Relaxed structures from a DFT study of the gas-phase ligand exchange SiH(N(CH3)2)3 + Al(CH3)3 → SiH(CH3)(N(CH3)2)2 + Al(N(CH3)2)(CH3)2

They can include metastable forms and fragments. Learned potentials proposed many of the starting structures.

A free molecule (5 C, 16 H, 2 N and 1 Si atoms, singlet), relaxed in ωB97X-D3(BJ):
24
pbc="F F F"
C 0.504 -2.224 -1.369
H -0.572 -2.391 -1.513
H 0.945 -3.163 -0.979
H 0.95 -2.042 -2.366
N 0.74 -1.1 -0.489
C 2.147 -0.805 -0.298
H 2.695 -1.657 0.15
H 2.265 0.066 0.365
H 2.636 -0.563 -1.261
Si -0.424 -0.418 0.577
H -0.274 -0.841 2.003
C -2.129 -0.92 -0.006
H -2.303 -2.004 0.08
H -2.88 -0.412 0.62
H -2.307 -0.622 -1.052
N -0.156 1.281 0.63
C -0.368 2.073 1.821
H -1.321 2.639 1.788
H 0.447 2.809 1.958
H -0.39 1.427 2.711
C -0.074 2.058 -0.59
H 0.757 2.787 -0.541
H -1.004 2.627 -0.791
H 0.115 1.394 -1.448

The products' complex (1 Al, 9 C, 28 H, 3 N and 1 Si atoms, singlet), relaxed in ωB97X-D3(BJ):
42
pbc="F F F"
C -0.3 1.337 1.699
H -0.879 1.019 2.58
H -0.936 2 1.099
H 0.588 1.893 2.042
N 0.091 0.152 0.909
C 1.006 -0.683 1.72
H 1.926 -0.127 1.966
H 0.512 -0.983 2.653
H 1.274 -1.591 1.164
Si 0.939 0.607 -0.629
H 1.483 -0.649 -1.177
N -1.093 -1.765 -1.102
C -1.718 -1.558 -2.386
H -2.445 -0.732 -2.34
H -2.271 -2.457 -2.733
H -0.982 -1.315 -3.183
C -0.23 -2.924 -1.114
H -0.763 -3.842 -1.438
H 0.638 -2.8 -1.798
H 0.173 -3.128 -0.108
N 2.312 1.577 -0.272
C 2.261 3.014 -0.092
H 2.499 3.311 0.949
H 1.262 3.405 -0.33
H 2.986 3.525 -0.754
C 3.62 1.01 -0.01
H 4.39 1.473 -0.656
H 3.937 1.16 1.041
H 3.619 -0.071 -0.213
Al -1.605 -0.934 0.442
C -3.043 0.399 0.187
H -2.843 1.207 -0.536
H -3.325 0.88 1.141
H -3.95 -0.121 -0.17
C -0.212 1.564 -1.724
H -0.704 2.398 -1.203
H -0.995 0.914 -2.132
H 0.368 1.981 -2.562
C -1.835 -2.099 2.023
H -1.082 -2.898 2.131
H -1.861 -1.545 2.98
H -2.814 -2.604 1.937
